First-principles data

Within r²SCAN, Co₄AsP₃Te₄ [Cm] is found to have a mean distance from the Te site to its 4 nearest neighbours of 2.526 Å. the Ti-Ni-Ga compound TiNi₂Ga [P4/mmm] was studied in HSE06, where its density of states within about 0.2 eV of the Fermi level equals 0.509 states/eV per atom and its mean Fermi velocity equals 3.861 10⁵ m/s. the Y-Ni-Au compound YNiAu₄ [F-43m] was studied in r²SCAN-L, where its density of states within about 0.2 eV of the Fermi level equals 0.701 states/eV per atom. V₂Pt₃S₅Se₅ [P3m1] was studied in rev-vdW-DF2, where its energy of formation equals -0.54 eV per atom.